Calculated properties

When gaseous InI3 (name: indium triiodide) is calculated with G0W0@ωB97X-D3(BJ)//ωB97X-D3(BJ), the ionisation energy of occupied level 1, counted from the highest, degenerate levels grouped is 9.9 eV.
When gaseous V(vinyl)Cl3 (name: trichloro(vinyl)vanadium) is calculated with G0W0@ωB97X-D3(BJ)//ωB97X-D3(BJ) (remark: not checked against measurements), the ionisation energy of occupied level 1, counted from the highest, degenerate levels grouped is 9.5 eV, the ionisation energy of occupied level 2, counted from the highest, degenerate levels grouped is 10.8 eV, the ionisation energy of occupied level 3, counted from the highest, degenerate levels grouped is 11.2 eV, the ionisation energy of occupied level 4, counted from the highest, degenerate levels grouped is 11.5 eV, the ionisation energy of occupied level 5, counted from the highest, degenerate levels grouped is 12.1 eV and the ionisation energy of occupied level 6, counted from the highest, degenerate levels grouped is 12.5 eV.
When gaseous TaF4(NHMe) (name: tetrafluoro(methylamido)tantalum) is calculated with G0W0@ωB97X-D3(BJ)//ωB97X-D3(BJ) (remark: not checked against measurements), the ionisation energy of occupied level 1, counted from the highest, degenerate levels grouped is 10.7 eV, the ionisation energy of occupied level 2, counted from the highest, degenerate levels grouped is 13.6 eV, the ionisation energy of occupied level 3, counted from the highest, degenerate levels grouped is 14.6 eV, the ionisation energy of occupied level 4, counted from the highest, degenerate levels grouped is 14.7 eV, the ionisation energy of occupied level 5, counted from the highest, degenerate levels grouped is 15.0 eV and the ionisation energy of occupied level 6, counted from the highest, degenerate levels grouped is 15.4 eV.
We ran G0W0@ωB97X-D3(BJ)//ωB97X-D3(BJ) on gaseous BCl2(SMe) (name: dichloro(methanethiolato)borane) and found that its ionisation energy of occupied level 1, counted from the highest, degenerate levels grouped is 10.1 eV, its ionisation energy of occupied level 2, counted from the highest, degenerate levels grouped is 11.6 eV, its ionisation energy of occupied level 3, counted from the highest, degenerate levels grouped is 12.1 eV, its ionisation energy of occupied level 4, counted from the highest, degenerate levels grouped is 12.6 eV, its ionisation energy of occupied level 5, counted from the highest, degenerate levels grouped is 13.5 eV and its ionisation energy of occupied level 6, counted from the highest, degenerate levels grouped is 14.0 eV.
We ran G0W0@ωB97X-D3(BJ)//ωB97X-D3(BJ) on gaseous CoF(CO) (name: carbonylfluorocobalt) (remark: not checked against measurements) and found that its ionisation energy of occupied level 1, counted from the highest, degenerate levels grouped is 9.2 eV, its ionisation energy of occupied level 2, counted from the highest, degenerate levels grouped is 9.6 eV, its ionisation energy of occupied level 3, counted from the highest, degenerate levels grouped is 10.6 eV, its ionisation energy of occupied level 4, counted from the highest, degenerate levels grouped is 11.1 eV, its ionisation energy of occupied level 5, counted from the highest, degenerate levels grouped is 12.0 eV and its ionisation energy of occupied level 6, counted from the highest, degenerate levels grouped is 12.7 eV.
We ran G0W0@ωB97X-D3(BJ)//ωB97X-D3(BJ) on gaseous Zr(NCO)(OMe)3 (name: (isocyanato)trimethoxozirconium) (remark: not checked against measurements) and found that its ionisation energy of occupied level 1, counted from the highest, degenerate levels grouped is 10.3 eV, its ionisation energy of occupied level 2, counted from the highest, degenerate levels grouped is 10.5 eV, its ionisation energy of occupied level 3, counted from the highest, degenerate levels grouped is 11.0 eV, its ionisation energy of occupied level 4, counted from the highest, degenerate levels grouped is 11.6 eV, its ionisation energy of occupied level 5, counted from the highest, degenerate levels grouped is 15.0 eV and its ionisation energy of occupied level 6, counted from the highest, degenerate levels grouped is 15.3 eV.
We ran G0W0@ωB97X-D3(BJ)//ωB97X-D3(BJ) on gaseous IrCp(vtms)(CO) (name: carbonyl(cyclopentadienyl)(vinyltrimethylsilane)iridium) (remark: not checked against measurements) and found that its ionisation energy of occupied level 1, counted from the highest, degenerate levels grouped is 7.5 eV, its ionisation energy of occupied level 2, counted from the highest, degenerate levels grouped is 8.0 eV, its ionisation energy of occupied level 3, counted from the highest, degenerate levels grouped is 8.8 eV, its ionisation energy of occupied level 4, counted from the highest, degenerate levels grouped is 9.4 eV, its ionisation energy of occupied level 5, counted from the highest, degenerate levels grouped is 9.4 eV and its ionisation energy of occupied level 6, counted from the highest, degenerate levels grouped is 10.6 eV.
When gaseous SiCl2(NH2)2 (name: diaminodichlorosilane) is calculated with G0W0@ωB97X-D3(BJ)//ωB97X-D3(BJ), the ionisation energy of occupied level 1, counted from the highest, degenerate levels grouped is 10.7 eV, the ionisation energy of occupied level 2, counted from the highest, degenerate levels grouped is 11.6 eV, the ionisation energy of occupied level 3, counted from the highest, degenerate levels grouped is 12.0 eV, the ionisation energy of occupied level 4, counted from the highest, degenerate levels grouped is 12.3 eV, the ionisation energy of occupied level 5, counted from the highest, degenerate levels grouped is 12.4 eV and the ionisation energy of occupied level 6, counted from the highest, degenerate levels grouped is 14.0 eV.
When gaseous In(C5Me5) (name: (pentamethylcyclopentadienyl)indium) is calculated with G0W0@ωB97X-D3(BJ)//ωB97X-D3(BJ), the ionisation energy of occupied level 1, counted from the highest, degenerate levels grouped is 7.5 eV.
When gaseous BF3(SMe2) (name: (dimethyl sulfide)trifluoroboron) is calculated with G0W0@ωB97X-D3(BJ)//ωB97X-D3(BJ), the ionisation energy of occupied level 1, counted from the highest, degenerate levels grouped is 10.8 eV, the ionisation energy of occupied level 2, counted from the highest, degenerate levels grouped is 12.6 eV, the ionisation energy of occupied level 3, counted from the highest, degenerate levels grouped is 14.0 eV, the ionisation energy of occupied level 4, counted from the highest, degenerate levels grouped is 14.3 eV, the ionisation energy of occupied level 5, counted from the highest, degenerate levels grouped is 14.6 eV and the ionisation energy of occupied level 6, counted from the highest, degenerate levels grouped is 15.2 eV.
We ran G0W0@ωB97X-D3(BJ)//ωB97X-D3(BJ) on gaseous V(OH) (name: hydroxovanadium) (remark: not checked against measurements) and found that its ionisation energy of occupied level 1, counted from the highest, degenerate levels grouped is 6.9 eV, its ionisation energy of occupied level 2, counted from the highest, degenerate levels grouped is 7.9 eV, its ionisation energy of occupied level 3, counted from the highest, degenerate levels grouped is 8.2 eV, its ionisation energy of occupied level 4, counted from the highest, degenerate levels grouped is 11.1 eV, its ionisation energy of occupied level 5, counted from the highest, degenerate levels grouped is 11.5 eV and its ionisation energy of occupied level 6, counted from the highest, degenerate levels grouped is 15.6 eV.
When gaseous Mo(iPrCp) (name: (isopropylcyclopentadienyl)molybdenum) is calculated with G0W0@ωB97X-D3(BJ)//ωB97X-D3(BJ) (remark: not checked against measurements), the ionisation energy of occupied level 1, counted from the highest, degenerate levels grouped is 6.0 eV, the ionisation energy of occupied level 2, counted from the highest, degenerate levels grouped is 6.1 eV, the ionisation energy of occupied level 3, counted from the highest, degenerate levels grouped is 7.7 eV, the ionisation energy of occupied level 4, counted from the highest, degenerate levels grouped is 7.9 eV, the ionisation energy of occupied level 5, counted from the highest, degenerate levels grouped is 8.3 eV and the ionisation energy of occupied level 6, counted from the highest, degenerate levels grouped is 8.6 eV.
When gaseous Ru(allyl)2(cod) (name: bis(allyl)(1,5-cyclooctadiene)ruthenium) is calculated with G0W0@ωB97X-D3(BJ)//ωB97X-D3(BJ) (remark: not checked against measurements), the ionisation energy of occupied level 1, counted from the highest, degenerate levels grouped is 7.6 eV, the ionisation energy of occupied level 2, counted from the highest, degenerate levels grouped is 7.8 eV, the ionisation energy of occupied level 3, counted from the highest, degenerate levels grouped is 7.8 eV, the ionisation energy of occupied level 4, counted from the highest, degenerate levels grouped is 8.1 eV, the ionisation energy of occupied level 5, counted from the highest, degenerate levels grouped is 8.9 eV and the ionisation energy of occupied level 6, counted from the highest, degenerate levels grouped is 9.3 eV.
We ran G0W0@ωB97X-D3(BJ)//ωB97X-D3(BJ) on gaseous Si(GeH3)Cl3 (name: trichloro(germyl)silane) and found that its ionisation energy of occupied level 1, counted from the highest, degenerate levels grouped is 10.7 eV, its ionisation energy of occupied level 2, counted from the highest, degenerate levels grouped is 11.9 eV, its ionisation energy of occupied level 3, counted from the highest, degenerate levels grouped is 12.2 eV, its ionisation energy of occupied level 4, counted from the highest, degenerate levels grouped is 12.8 eV, its ionisation energy of occupied level 5, counted from the highest, degenerate levels grouped is 13.0 eV and its ionisation energy of occupied level 6, counted from the highest, degenerate levels grouped is 13.9 eV.
We ran G0W0@ωB97X-D3(BJ)//ωB97X-D3(BJ) on gaseous MgH(tBu) (name: (tert-butyl)hydridomagnesium) and found that its ionisation energy of occupied level 1, counted from the highest, degenerate levels grouped is 8.1 eV.
When gaseous HfCl3(NiPr2) (name: trichloro(diisopropylamido)hafnium) is calculated with G0W0@ωB97X-D3(BJ)//ωB97X-D3(BJ) (remark: not checked against measurements), the ionisation energy of occupied level 1, counted from the highest, degenerate levels grouped is 9.1 eV, the ionisation energy of occupied level 2, counted from the highest, degenerate levels grouped is 11.2 eV, the ionisation energy of occupied level 3, counted from the highest, degenerate levels grouped is 11.5 eV, the ionisation energy of occupied level 4, counted from the highest, degenerate levels grouped is 11.8 eV, the ionisation energy of occupied level 5, counted from the highest, degenerate levels grouped is 11.9 eV and the ionisation energy of occupied level 6, counted from the highest, degenerate levels grouped is 12.1 eV.